DFT results

Measurements on AgGaTe2 (I-42d) find a formation enthalpy of -140.2 kJ/mol. At the revTPSS level, AgGaTe2 (P3m1) (remark: doubtful: it includes the strain energy of another functional's geometry) shows a formation energy from the elements of 0.11 eV/atom.
At the HISS+SOC level, Be2Ge2P3Sb (C2) shows a calculated bandgap energy of 1.30 eV.
At the r²SCAN level, TaFeNiAl (F-43m) shows a total magnetic moment per atom of 0.50 μB per atom.
According to r²SCAN+D3(BJ)-ATM, CuCNS (P63mc) (+0.5% biaxial strain parallel to (10-10)) has a ⟨ε_∞⟩ of 4.577 and a mean long-wavelength refractive index of 2.139.
At the r²SCAN level, SrCaF2 (R-3m) (remark: doubtful) shows a Fermi velocity averaged over the Fermi surface of 2.862 10⁵ m/s.
At the vdW-DF-cx level, ScInAl2N4 (C2/m) (remark: doubtful: it includes the strain energy of another functional's geometry) shows a formation energy from the elements of -1.31 eV/atom.
At the r²SCAN level, NaCrTiS4 (Cm) shows a total magnetic moment per atom of 0.43 μB per atom.
According to GAM, TiAs2O6F2 (P-3m1) (remark: doubtful) has a reciprocal of the direction-averaged inverse hole effective mass of 2.178 m_0.
At the PBEsol level, Ge2BiSbSe5 (Cm) (uniaxially strained by +0.5% along [100]) shows a strain energy of 0.123 meV per atom and an applied uniaxial stress (σ > 0 for tension) of 0.306 GPa.
According to PBEsol, Mg3ZnO4 (C2/m) (+0.75% biaxial strain parallel to (100)) has a lowest Γ-point phonon frequency excluding acoustic modes (imaginary reported as negative) of 149.3 1/cm, a mean κ_lat (T = 300 K) of 12.19 W m-1 K-1 and a direction-averaged lattice contribution to the thermal conductivity at 300 K with every element isotopically pure of 12.60 W m-1 K-1.
According to optB88-vdW, ZrSe2 (R-3m) (-1.5% biaxial strain parallel to (0001)) has a strain energy of 4.878 meV per atom and an average in-plane stress (σ_xx + σ_yy)/2 (tensile > 0) of -1.964 GPa.
According to HSE06+BSE, AlTaO4 (F-43m) has a binding energy E_b of the lowest-energy direct exciton of 2.161 eV, a lowest bright exciton energy of 4.582 eV and a 589 nm refractive index with excitonic contributions included of 1.598.
At the r²SCAN+rVV10 level, GeBi4Te7 (P-3m1) ([1-100], [0001] shear strain component = +3%) shows an average nearest-neighbor distance of 3.045 Å, a min. Te–1NN distance of 2.986 Å and a longest Te bond length in the first coordination shell of 3.270 Å.
According to r²SCAN, LaBi2O4Br (P4/mmm) (-1.6% uniaxial strain along [100]) has a lattice parameter c of 9.435 Å, a calculated density of 7.879 g/cm³, an average nearest-neighbor distance of 2.434 Å, a min. Bi–1NN distance of 2.237 Å, a longest Bi bond length in the first coordination shell of 2.259 Å and an avg. transverse strain ε_T of 0.529 %.
At the PET-MAD-S 1.6 (machine-learned potential) level, LaScSe2 (R-3m) shows a formation energy from the elements of -2.01 eV/atom.
At the SevenNet-0 (machine-learned potential) level, YRhF6 (R-3) (remark: without LO-TO splitting) shows a highest optical phonon frequency at Γ of 536 1/cm.
According to PBEsol, SrPdAuSi2 (I-4m2) (uniaxially strained by -2.4% along [110]) has a lowest Γ-point phonon frequency excluding acoustic modes (imaginary reported as negative) of 59.60 1/cm.
According to mBEEF, BaCa4Mg (P4/mmm) has a mean atomic volume of 43.5 Å³/atom.
According to r²SCAN, LaNi2P2 (I4/mmm) (under 6 GPa pressure) (remark: without LO-TO splitting) has a highest optical phonon frequency at Γ of 339 1/cm.
At the PBEsol level, Cu3Au-type Pt3In shows a lowest Γ-point phonon frequency excluding acoustic modes (imaginary reported as negative) of 103.2 1/cm, an electron-phonon mass enhancement parameter λ of 0.394 and a mean free path l_e of conduction electrons at 300 K of 5.645 nm.
At the DD-RSH-CAM level, Be2AsN3 (Cmc21) (at 10 GPa) shows a calculated bandgap energy of 6.14 eV.
According to SCAN, Be3Cd2STe4 (Cm) (remark: doubtful: it includes the strain energy of another functional's geometry) has a formation energy from the elements of -0.48 eV/atom.
According to r²SCAN, CoAgTe4 (P2/m) has an electronic DOS in a window of about ±0.4 eV centered on the Fermi energy of 0.406 states/eV per atom and a highest Gamma-point phonon wavenumber of the calculated cell of 238.2 1/cm.
According to ωB97X, NBrCl (P-1) (+0.8% biaxial strain parallel to (100)) has a calculated direct gap E_g,dir of 8.236 eV.
At the GW (G0W0@r²SCAN) level, In2Si2O7 (C2/m) (uniaxial strain ∥ [010]: -2.4%, transverse dimensions constant) shows a calculated direct gap E_g,dir of 5.606 eV.
At the PBEsol level, NaIr2 (Fd-3m) shows a calculated bandgap energy of 0.00 eV.
At the r²SCAN level, BeCN2 (I-42d) (at 12 GPa) shows a dilatation ΔV/V of -10.72 %.
According to LMBJ, CdMg3S2Te2 (Pm) (-0.75% biaxial strain parallel to (001)) has a calculated direct gap E_g,dir of 2.135 eV.
According to LAK, Ca2CuSi (Amm2) has an electronic DOS in a window of about ±0.2 eV centered on the Fermi energy of 0.475 states/eV per atom and a Fermi velocity averaged over the Fermi surface of 4.144 10⁵ m/s.
According to r²SCAN, Au2ZrAl (P4/mmm) (in the Au2AgAl lattice) (remark: doubtful) has an electronic DOS in a window of about ±0.2 eV centered on the Fermi energy of 0.614 states/eV per atom and a Fermi velocity averaged over the Fermi surface of 5.618 10⁵ m/s.
According to r²SCAN, MoP2 (Cmc21) (+2% biaxial strain parallel to (100)) has an electronic DOS in a window of about ±0.2 eV centered on the Fermi energy of 0.151 states/eV per atom, a strain energy of 14.35 meV per atom and an average in-plane stress (σ_xx + σ_yy)/2 (tensile > 0) of 7.538 GPa.
At the HISS level, EuCa2Zn2 (Cmmm) shows an incompressibility of 23 GPa.